Within HSE06 on r2SCAN geometries, a Zn atom (bonded to 4 O; 3.19 Å from the defect) at interstitial H (charge -1; as a hydroxyl; nearest metals Ga at 2.4 Å, Zn at 2.5 Å, Zn at 2.6 Å, Ga at 2.8 Å and Ga at 3.0 Å) in amorphous In-Ga-Zn-O (In:Ga:Zn = 1:1:4) (remark: such values missed their lab check; a learned potential made the glass; it may ionize in a larger cell; metals trap two of the electrons, and in HSE06 such forms are almost never as stable as charge +1) is found to have a quadrupole coupling C_Q of ⁶⁷Zn of -17.6 MHz. The reaction O-[C3H9Si]* + WCl5 → O-WCl4* + [C3H9Si]Cl at a full inhibitor layer of (dimethylamino)trimethylsilane (bound by SiMe3(NMe2) + H* → SiC3H9* + C2H7N; 2.8 per nm²), less one molecule per cell, on amorphous SiO2 with 4.1 OH per nm² (1.45 nm² cell) was studied in r2SCAN+rVV10 (remark: not checked against measurements; one patch of a glass that a learned potential made; the slab has a lower form), where its reaction energy (from the separated reactants to the adsorbed products) equals -0.52 eV and its reaction energy (from the separated reactants to the separated products) equals -0.17 eV. Within PBE0-D3(BJ)//ωB97X-D3(BJ), gaseous GaCl(NH3) (name: amminechlorogallium) (remark: not checked against measurements; the ion is at best metastable) is found to have an anion vertical detachment energy (the anion is in loosely held pieces) of 0.55 eV. the gas-phase dissociative electron attachment e⁻ + Ir(CO)(NH3) → Ir(NH3)⁻ (as loosely held pieces) + CO was studied in PBE0-D3(BJ)//ωB97X-D3(BJ) (remark: not checked against measurements), where its thermochemical threshold energy at 0 K equals 2.88 eV. the reaction Al(N(CH3)3)* → Al* + N(CH3)3* on Al-terminated Al3Ta(110) was studied in optB88-vdW//rev-vdW-DF2 (remark: the same calculation in rev-vdW-DF2 missed its lab check), where its activation barrier from the adsorbed reactant equals 0.19 eV. Within detailed balance with unit sticking on rev-vdW-DF2, CH3OH* on Si-terminated IrSi(011) (setting with b < a < c) (remark: this method missed its lab check on binding energies) is found to have a log10 of the desorption rate constant in s⁻¹ (200 °C) of 6.7, a log10 of the desorption rate constant in s⁻¹ (300 °C) of 8.3 and a log10 of the desorption rate constant in s⁻¹ (400 °C) of 9.4. Within rev-vdW-DF2, CH3NCH(ads) → CH3N(ads) + CH(ads) on Mo3Si(110) with Si termination (remark: this method missed its lab check) is found to have an activation barrier from the adsorbed reactant of 0.93 eV. Within harmonic transition-state theory on rev-vdW-DF2, the elementary step MoHOCl3* + * → MoOCl3* + H* on Mo(110) (remark: this method missed its lab check on barriers; only an estimate, as no saddle converged) is found to have a log10 of the forward rate constant in s⁻¹ (200 °C) of 9.1, a log10 of the forward rate constant in s⁻¹ (300 °C) of 9.8, a log10 of the forward rate constant in s⁻¹ (400 °C) of 10.4 and a log10 of the backward rate constant in s⁻¹ (300 °C, per site at unit coverages) of 5.3. Within transition-state theory on rev-vdW-DF2//r2SCAN+rVV10, the reaction C3H9OSi* + H* → C3H10OSi at a full inhibitor layer of (dimethylamino)trimethylsilane (bound by SiMe3(NMe2) + H* → SiC3H9* + C2H7N; 3.4 per nm²) on a-InGaZnO4 with a surface OH coverage of 6.9 per nm² (1.16 nm² cell) (remark: r2SCAN+rVV10 missed its lab check on layers' densities and losses; one patch of a glass that a learned potential made; the saddle may be that of another motion; the slab has a lower form) is found to have a Arrhenius activation energy of the forward reaction (250 °C) of 1.31 eV, a log10 of the rate constant of the forward reaction in s⁻¹ (250 °C) of 0.8 and a log10 of the reverse rate constant in s⁻¹ (250 °C) of 10.9. Within rev-vdW-DF2, SiClI2_ads → SiClI_ads + I_ads on silicon-terminated tetragonal WSi2(112) (remark: this method missed its lab check; the top lies below the separated reactants or products) is found to have an activation barrier from the adsorbed reactant of -0.01 eV. Within rev-vdW-DF2, the band of the N-H stretch of hydrogen-bonded NH bonded to two Si (one mode per cell) at the reacting site after the step N-H* + SiMe3Cl → N-SiMe3* + HCl on β-Si3N4(0001) functionalized with NH2 at 6.0/nm² and NH at 6.0/nm² (1.5 nm² cell) (remark: the product may have lower forms) is found to have a mean length of the stretching bonds of 1.037 Å. gaseous SiH2(vinyl) (name: dihydrido(vinyl)silicon) was studied in ωB97X-D3(BJ), where its Si-H distance (center to ligand) equals 1.486 Å, its Si-C distance (center to ligand) equals 1.845 Å, its smallest C-Si-H angle equals 111 degrees, its largest C-Si-H angle equals 113 degrees and its H-Si-H angle equals 112 degrees. Bis(ethylcyclopentadienyl)ruthenium adsorbed on a full inhibitor layer of pyridine (bound by pyridine → C5H4N* + ½ H2; 4.7 per nm²), less one molecule per cell, on bare tungsten(110) (1.48 nm² cell) was studied in transition-state theory on rev-vdW-DF2//r2SCAN+rVV10 (remark: not checked against measurements; with estimated vibrations), where its Arrhenius activation energy of molecular desorption (250 °C) equals 0.97 eV, its log10 of the rate constant of molecular desorption in s⁻¹ (150 °C) equals 6.6, its log10 of the rate constant of molecular desorption in s⁻¹ (250 °C) equals 8.9 and its log10 of the rate constant of molecular desorption in s⁻¹ (350 °C) equals 10.4. C2H4 adsorbed on Ir(211) was studied in rev-vdW-DF2, where its shortest bond from adsorbate C to surface Ir equals 2.12 Å, its C-H bond length within the adsorbate equals 1.10 Å and its C-C bond length within the adsorbate equals 1.49 Å. Within HSE06+D3(BJ)//r2SCAN+rVV10, an isolated In atom adsorbed on the clean α-Al2O3(0001) surface (unreacted with the surface) (remark: the same calculation in r2SCAN+rVV10 missed its lab check) is found to have a binding energy against the free atom (positive if bound) of 1.74 eV. Within optB88-vdW//rev-vdW-DF2, the reaction Ru(cyclo[CCHCHCHCH])(Cp)* → Ru(Cp)* + cyclo[CCHCHCHCH]* on Ru/Si-terminated CsCl-type RuSi(110) (remark: the same calculation in rev-vdW-DF2 missed its lab check; the saddle has no imaginary mode on a rigid slab; the barrier may be too low, as DFT didn't follow the whole path) is found to have an activation barrier from the adsorbed reactant of 1.09 eV. Within PBE0-D3(BJ)//ωB97X-D3(BJ), the gas-phase dissociative ionization e⁻ + InBr3(NHMe2) → InBr2(NHMe2)⁺ + Br + 2 e⁻ (remark: not checked against measurements) is found to have a thermochemical threshold energy at 0 K of 10.09 eV. Within B2GP-PLYP-D3(BJ)//ωB97X-D3(BJ), gaseous WHCl5 (name: pentachlorohydridotungsten) (remark: not checked against measurements; an electronic state is unsure) is found to have a vertical ionization energy of 10.64 eV. Within r2SCAN + Landauer transport, the Sc-rich anti-phase boundary on the (1 0 0) plane with translation vector 1/2[1 -1 1] in ScAl (CsCl structure) (remark: this method missed its lab check on pure metals' clean boundaries; without spin, though a magnetic state lies lower) is found to have a specific resistance of 2.97 fΩ m², a mean electron reflection probability of 52.9 % and a Landauer conductance per area of 0.1781 ×10¹⁵ S/m². A Ru interstitial in tetragonal GeO2 was studied in r2SCAN with HSE06 band edges (remark: a lower state may be missing; an unsure finite-size correction), where its zero phonon line (electron capture at charge +3) equals 2.46 eV, its relaxation energy (electron capture at charge +3) equals 0.87 eV, its mean phonon energy (electron capture at charge +3) equals 68 meV, its lower bound on the Huang Rhys factor (electron capture at charge +3) equals 12.8, its classical barrier to nonradiative capture (electron capture at charge +3) equals 0.72 eV and its emission width at 300 K (electron capture at charge +3) equals 0.62 eV. Within LDA, a 5-layer stack of BN in Ab Bc Cb Bc Ca stacking (sites lettered from the bottom, anions in capitals) (remark: not checked against measurements) is found to have a lattice constant (fixed at the lone layer's) of 2.489 Å, an electrostatic potential step (vacuum above minus below) of 301.1 mV and an out-of-plane 2D polarization (positive upward) of 2.666 pC/m. Within harmonic transition-state theory on optB88-vdW//rev-vdW-DF2, the reaction Al(C2H5)2(acac)* → Al(C2H5)(acac)* + C2H5* on Al/Rh-terminated RhAl(110) (acac: acetylacetonate) (remark: the same calculation in rev-vdW-DF2 missed its lab check on barriers; DFT didn't follow the whole path) is found to have a log10 of the forward rate constant in s⁻¹ (200 °C) of 7.1, a log10 of the forward rate constant in s⁻¹ (300 °C) of 7.9, a log10 of the forward rate constant in s⁻¹ (400 °C) of 8.5, a log10 of the backward rate constant in s⁻¹ (300 °C, per site at unit coverages) of 4.6 and a log10 of the reaction probability per collision from the gas (300 °C) of 0.0. inward transport of nitrogen atoms at the (111)-oriented copper surface (2.0 N atoms/nm², from its most stable site up to 2.15 Å deep to that 2.15 to 4.3 Å deep) was studied in BEEF-vdW + harmonic transition-state theory on rescaled rev-vdW-DF2 geometries and vibrations, where its log10 of the rate constant in s⁻¹ (200 °C) equals -3.4, its log10 of the rate constant in s⁻¹ (300 °C) equals -0.6 and its log10 of the rate constant in s⁻¹ (400 °C) equals 1.4. The reaction O-H* + Ru(EtCp)2 → O-Ru(EtCp)* + EtCpH (Ru(EtCp)2 = bis(ethylcyclopentadienyl)ruthenium) at a full inhibitor layer of trimethoxy(propyl)silane (bound by Si(nPr)(OMe)3 + H* → SiC5H13O2* + CH4O; 2.5 per nm²), less one molecule per cell, on a-HfO2 with a surface OH coverage of 6.7 per nm² (1.19 nm² cell, gas at 10 Pa) was studied in transition-state theory on ωB97M-V//r2SCAN+rVV10 (remark: not checked against measurements; a surface atom is drawn up, over an unknown barrier; an unconfirmed saddle; one patch of a glass that a learned potential made; with estimated vibrations), where its Arrhenius activation energy of the reaction from the adsorbed state (250 °C) equals 3.72 eV, its log10 of the rate constant of the reaction from the adsorbed state in s⁻¹ (250 °C) equals -23.3, its log10 of the reverse rate constant in s⁻¹ (250 °C) equals 6.8 and its log10 of the reaction probability per collision (250 °C) equals -32.0. Within r2SCAN-D4//ωB97X-D3(BJ), the gas-phase dissociative ionization e⁻ + EtOH → CH2CH2OH + H⁺ + 2 e⁻ (parent molecule: ethanol) is found to have a thermochemical threshold energy at 0 K of 17.69 eV. Within HSE06 on r2SCAN geometries, an O atom (neighbours Ga at 1.82 Å (which has 3 O), Zn at 1.92 Å (4 O), Zn at 2.04 Å (5 O); 2.93 Å from the defect) at an O vacancy (charge +1; the missing O was bonded to 2 Ga and 2 Zn; nearest metals Zn at 1.7 Å, Ga at 1.8 Å, Ga at 2.2 Å, Zn at 2.9 Å and Ga at 3.6 Å) in amorphous Ga-Zn mixed oxide with a molar Ga-to-Zn ratio of 1:2 (remark: a learned potential made the glass; this form is never the stable one in HSE06) is found to have a net s spin on the atom (in its PAW sphere) of 0.005 electrons and a net p spin on the atom (in its PAW sphere) of 0.067 electrons. the gas-phase reaction Al(dmap)I2 → Al(CH3NCH2CH(CH3)O)I2 + CH3 (dmap: 1-dimethylamino-2-propoxide) was studied in a collision-limit estimate on ωB97M-V//PBE0-D3(BJ) with Lindemann falloff (remark: not checked against measurements), where its log10 of an upper bound on the rate constant in s⁻¹ (300 °C, in 100 Pa of N2) equals -10.2. Within B2GP-PLYP-D3(BJ)//ωB97X-D3(BJ), the gas-phase dissociation MoF5(NCO) → MoF5 + NCO (remark: not checked against measurements) is found to have a bond dissociation energy at 0 K of 2.72 eV. the aqueous equilibrium [Zr(OH)4(H2O)2] + H2NSO3⁻ + H⁺ ⇌ [Zr(H2NSO3)(OH)3(H2O)3] (ligand, in any protonation state: sulfamate) was studied in r2SCAN-D4/SMD//B3LYP-D4 with no outer waters and a literature proton hydration energy (remark: not checked against measurements, and ωB97M-V/SMD's mean absolute error on binding constants is 8.1 log units), where its log10 of the equilibrium constant at 25 °C equals 3.0. N on O's site in cubic Y2O3 [Ia-3] (charge +3, spin 1, about C1 symmetry, nucleus: Y with 5 O at 2.15 to 2.30 Å and 1 N at 2.72 Å, 2.72 Å from the atom with the most spin) was studied in r2SCAN on HSE06 geometries (remark: this charge is never the stable one; the isotropic part lacks core polarization), where its isotropic ⁸⁹Y hyperfine coupling a equals -1.55 MHz and its axial ⁸⁹Y hyperfine coupling b (A∥ = a + 2b) equals -1.05 MHz. Within r2SCAN+rVV10, anatase TiO2 with 4 Sn for Ti in 8 formula units (one quasi-random cell, stress-free, space group P2221) (remark: not checked against measurements) is found to have a shortest lattice constant of 3.867 Å, a middle lattice constant of 3.867 Å, a longest lattice constant of 10.014 Å, a volume per formula unit of 37.45 Å³ and a largest displacement from an ideal site of 0.15 Å. A random atom in amorphous In-Ga-Zn-O (In:Ga:Zn = 10:1:1) (defect-free) was studied in LAK ΔSCF on r2SCAN geometries (remark: not checked against measurements; a learned potential made the glass), where its scatter (1σ) of the core-level Zn 2p binding-energy shift (over 8 sites) equals 0.23 eV, its core-level Zn 2p binding-energy shift (relative to its element's mean in the defect-free film, mean over the 5 sites where it's bonded to 4 O) equals 0.04 eV and its core-level Zn 2p binding-energy shift (relative to its element's mean in the defect-free film, mean over the 3 sites where it's bonded to 5 O) equals -0.04 eV.